| formula | case | functional | remark | result |
|---|---|---|---|---|
| SiO₂(0001) (α-quartz, 9.7 geminal silanols/nm²) | surface O atom (bonded to H, and to O of the adsorbate; accepting an H bond from O, donating an H bond to O; 0.1 Å above the adsorbate-free surface's top heavy atom) beside reacted atomic O (turned into HO2 (with OH from the slab, on Si)), surface coverage 0.70 nm⁻² | r2SCAN ΔSCF on r2SCAN+rVV10 geometries | its lab check passed, but had no case like this; other products may be lower | initial-state contribution to the O 1s core-level shift relative to the substrate peak 1.46 eV |
| hydroxylated wz-ZnO(0001) (5.6 μ-OH nm⁻²) | O atom (in C2H5O3Zn; bonded to O and C) of the adsorbed product of the step O-ZnEt* + O3 → O-Zn(CH2CH2-OOOH)* (earlier: ZnEt2 binds at O-H and loses Et as C2H6), surface coverage 0.92 nm⁻² | r2SCAN ΔSCF on r2SCAN+rVV10 geometries | not checked against measurements; the slab has an unscreened polarization field; the product may have lower forms | initial-state O 1s CLS vs O bonded to O in O₃(g) -2.26 eV |
| bare α-Al2O3(0001) | O atom (bonded to C, and to Al of the surface; accepting an H bond from O) of intact adsorbed acetylacetone (enol), coverage 0.73 per nm² | r2SCAN ΔSCF on r2SCAN+rVV10 geometries | not checked against measurements; at best metastable, as a reacted form is lower | initial-state part of the O 1s shift (relative to O bonded to C in gaseous Hacac) 1.85 eV |
| adsorbate-free hexagonal La₂O₃(0001) | O atom (in CH3O; bonded to C, and to 3 La of the surface; accepting an H bond from O) of reacted MeOH (split into CH3O (on La) and H (on La and O)), surface coverage 0.83 nm⁻² | r2SCAN ΔSCF on r2SCAN+rVV10 geometries | its lab check passed, but had no case like this; the substrate's O line converged slowly; other products may be lower | initial-state contribution to the O 1s core-level shift relative to the substrate peak 0.77 eV |
| (100) surface of Si₀.₅Ge₀.₅ with each dimer capped by OH at silicon and H at germanium, the groups alternating sides along the row | O atom (in CO2; bonded to C; accepting an H bond from O) of reacted CO2 (inserted into a surface Ge-Si bond), surface coverage 0.82 nm⁻² | r2SCAN ΔSCF on r2SCAN+rVV10 geometries | not checked against measurements; one random arrangement of the alloy; other products may be lower | O 1s binding-energy shift excluding final-state relaxation, relative to O bound to C in gaseous CO₂ -2.00 eV |
| amorphous InGaZnO₄ bearing 6.9 OH groups per square nanometer | O atom (bonded to O and Ga of the surface) of adsorbed atomic O, surface coverage 0.86 nm⁻² | r2SCAN ΔSCF on r2SCAN+rVV10 geometries | its lab check passed, but had no case like this; one small patch, and a learned potential made the glass; the surface is metastable, as it has a lower form; a bond of the surface opens | initial-state contribution to the O 1s core-level shift relative to the substrate peak 0.99 eV |
| SiO₂ on (110)-oriented Si | O atom (bonded to 2 Si at 1.63 to 1.67 Å with an angle of 127°; 3.3 Å from the defect's centre; 0.9 Å into the amorphous SiO2 from the interface) at a Si dangling bond (backed by three Si, a centre of the Pb family) (charge 0; spin moment 1 μB; 0.9 Å into the Si from the interface) in a stack | PBEsol ΔSCF on HSE06 geometries | atoms' shifts narrowly missed their lab check; one small model of the interface | O 1s initial-state shift referenced to the same atom without the defect 0.00 eV; ΔEB^final(O 1s), screening term only, vs. the same atom without the defect -0.02 eV |
| fluorinated m-HfO₂(1̄11) at a coverage of 18.3 F atoms nm⁻² | O atom (bonded to Ru, and to Hf of the surface) of intact adsorbed RuO4, surface coverage 0.76 nm⁻² | r2SCAN ΔSCF on r2SCAN+rVV10 geometries | not checked against measurements; the surface is metastable, as it has a lower form; a bond of the surface opens | O 1s binding-energy shift excluding final-state relaxation, relative to O bound to Ru in gaseous RuO₄ 1.01 eV |
| bare Ge(100) slab with p(2×2) dimer buckling | O atom (in ClMoO2; bonded to Mo, and to Ge of the surface) of the adsorbed product of the step MoO2Cl2 → MoO2Cl* + Cl*, surface coverage 0.78 nm⁻² | r2SCAN ΔSCF on r2SCAN+rVV10 geometries | not checked against measurements; the product may have lower forms | O 1s binding-energy shift excluding final-state relaxation, relative to O bound to Mo in gaseous MoO₂Cl₂ -0.78 eV |
| amorphous SiO₂ film on amorphous InGaZnO₄ | O atom (bonded to 2 Ga at 1.81 to 1.82 Å with an angle of 112°; 1.8 Å from the defect's centre; 3.9 Å into the amorphous InGaZnO4 from the interface) at a Ga vacancy with added H (charge +1; spin moment 1 μB; 2.8 Å into the amorphous InGaZnO4 from the interface) in a stack | PBEsol ΔSCF on HSE06 geometries | atoms' shifts narrowly missed their lab check; one small model of the interface; includes a wider rearrangement of the stack | O 1s initial-state shift referenced to the same atom without the defect -0.88 eV; ΔEB^final(O 1s), screening term only, vs. the same atom without the defect -0.23 eV |
| (1̄11)-oriented monoclinic ZrO₂ after surface hydroxylation (4.5 × 10¹⁴ OH/cm² in bridging sites) | O atom (in C9H17N2O3Zr; bonded to O and C; one of 2 alike) of the adsorbed product of the step O-Zr(C5H5)(NMe2)2* + O3 → O-Zr(NMe2)2(C5H5O3)* (earlier: ZrCp(NMe2)3 binds at O-H and loses NMe2 as HNMe2), surface coverage 0.75 nm⁻² | r2SCAN ΔSCF on r2SCAN+rVV10 geometries | its lab check passed, but had no case like this; the product may have lower forms | initial-state contribution to the O 1s core-level shift relative to the substrate peak 2.31 eV |
| pristine TiN (100) facet | O atom (bonded to C and Si, and to Ti of the surface) of intact adsorbed SiMe3(OMe), surface coverage 0.86 nm⁻² | r2SCAN ΔSCF on r2SCAN+rVV10 geometries | not checked against measurements | initial-state part of the O 1s shift (relative to O bonded to C and Si in gaseous SiMe3(OMe), after adding the adsorbate-free surface's work function) 1.39 eV |
| OH/H-terminated Si(100)-(2×1) (one of each per dimer, all OH on the same side of the dimer row) | O atom (in ClMoO2; bonded to Mo; one of 2 alike) of the adsorbed product of the step O-H* + MoO2Cl2 → O-MoO2Cl* + HCl, surface coverage 0.85 nm⁻² | r2SCAN ΔSCF on r2SCAN+rVV10 geometries | not checked against measurements; the product may have lower forms | O 1s binding-energy shift excluding final-state relaxation, relative to O bound to Mo in gaseous MoO₂Cl₂ -1.04 eV |
| bare (010) β-Ga₂O₃ | O atom (in ClMoO2; bonded to Mo) of the adsorbed product of the step MoO2Cl2 → MoO2Cl* + Cl*, surface coverage 0.73 nm⁻² | r2SCAN ΔSCF on r2SCAN+rVV10 geometries | its lab check passed, but had no case like this; the surface is metastable, as it has a lower form; the product may have lower forms | initial-state contribution to the O 1s core-level shift relative to the substrate peak 1.54 eV |
| (0001) Al₀.₂₅Ga₀.₇₅N capped with Al₂O₃ | O atom (bonded to 3 Al at 1.78 to 1.93 Å; 3.0 Å from the defect's centre; 5.3 Å into the amorphous Al2O3 from the interface at the Ga face (0001) of Al0.25Ga0.75N) at an O vacancy (charge +1; spin moment 1 μB; 4.8 Å into the amorphous Al2O3 from the interface at the Ga face (0001) of Al0.25Ga0.75N) in a stack | PBEsol ΔSCF on HSE06 geometries | atoms' shifts narrowly missed their lab check; one small model of the interface; the glass has partly ordered; atoms move off their sites | initial-state contribution to the O 1s core-level shift relative to the mean line position inside defect-free amorphous Al₂O₃ 0.61 eV; final-state contribution to the O 1s core-level shift relative to the mean line inside defect-free amorphous Al₂O₃ -0.06 eV |
| Ru(0001), with a quarter layer of O in hcp hollows (2×2) | O atom (bonded to C and Si; one of 2 alike) of intact adsorbed Si(OEt)4, coverage 0.99 per nm² | r2SCAN ΔSCF on r2SCAN+rVV10 geometries | not checked against measurements | initial-state part of the O 1s shift (relative to O bonded to C and Si in gaseous Si(OEt)4, after adding the adsorbate-free surface's work function) 1.77 eV |
| hydroxyl-terminated MgO(111) with 13.1 bridging OH groups per square nanometer | O atom (bonded to O and 3 Mg of the surface) of reacted atomic O (turned into HO2 (with OH from the slab, on Mg)), surface coverage 1.09 nm⁻² | r2SCAN ΔSCF on r2SCAN+rVV10 geometries | not checked against measurements; other products may be lower | initial-state component of the O 1s binding energy shift with respect to O coordinated by 2 H atoms in gaseous H₂O -2.18 eV |
| TiO₂(001) (anatase, hydroxylated, terminal OH at 4.7 nm⁻²) | surface O atom (bonded to Mo of the adsorbate; 3.0 Å above the adsorbate-free surface's top heavy atom) beside reacted MoF6 (split into F5MoO (with O from the slab, on Ti) and F (on Ti)), surface coverage 0.78 nm⁻² | r2SCAN ΔSCF on r2SCAN+rVV10 geometries | its lab check passed, but had no case like this; the real surface's full reconstruction is left out; other products may be lower | initial-state contribution to the O 1s core-level shift relative to the substrate peak 1.96 eV |
| pristine GaN (101̄0) facet | O atom (in ClMoO2; bonded to Mo) of the adsorbed product of the step MoO2Cl2 → MoO2Cl* + Cl*, surface coverage 1.01 nm⁻² | r2SCAN ΔSCF on r2SCAN+rVV10 geometries | not checked against measurements; the product may have lower forms | O 1s binding-energy shift excluding final-state relaxation, relative to O bound to Mo in gaseous MoO₂Cl₂ -0.28 eV |
| amorphous Al₂O₃ film on amorphous InGaZnO₄ | O atom (bonded to 1 H at 0.97 Å, 1 Al at 1.94 Å, 1 Cu at 2.09 Å and 1 Ga at 2.10 Å; bonded to the added H and Cu; 0.7 Å into the amorphous InGaZnO4 from the interface) at Cu on Ga's site with added H (charge 0; spin moment 1 μB; 1.6 Å into the amorphous InGaZnO4 from the interface) in a stack | PBEsol ΔSCF on HSE06 geometries | atoms' shifts narrowly missed their lab check; one small model of the interface | initial-state contribution to the O 1s core-level shift relative to the mean line position inside defect-free amorphous InGaZnO₄ 0.11 eV; final-state contribution to the O 1s core-level shift relative to the mean line inside defect-free amorphous InGaZnO₄ 1.10 eV |
| amorphous HfO₂ film on amorphous Al₂O₃ | O atom (bonded to 3 Hf at 2.04 to 2.21 Å; 5.0 Å from the defect's centre; 4.3 Å into the amorphous HfO2 from the interface) at an O vacancy (charge +1; spin moment 1 μB; 1.7 Å into the amorphous HfO2 from the interface) in a stack | PBEsol ΔSCF on HSE06 geometries | atoms' shifts narrowly missed their lab check; one small model of the interface; includes a wider rearrangement of the stack; the carrier is trapped on other atoms nearby | O 1s initial-state shift referenced to the same atom without the defect 0.95 eV; ΔEB^final(O 1s), screening term only, vs. the same atom without the defect 0.05 eV |
| HfO₂/SiO₂/(001) Si heterostructure | O atom (bonded to 2 Si at 1.63 to 1.64 Å with an angle of 158°; 2.6 Å from the defect's centre; 0.1 Å into the Si from the Si/SiO2 interface at the channel's upper face) at interstitial H (charge 0; spin moment 1 μB; 0.2 Å into the Si from the Si/SiO2 interface at the channel's upper face) in a stack | PBEsol ΔSCF on HSE06 geometries | atoms' shifts narrowly missed their lab check; one small model of the interface; includes this model's interface dipole | initial-state part of the O 1s shift (relative to the mean line inside the amorphous SiO2 on the channel's upper face without the defect) 0.11 eV; final-state (screening) part of the O 1s shift (relative to the mean line inside the amorphous SiO2 on the channel's upper face without the defect) -0.95 eV |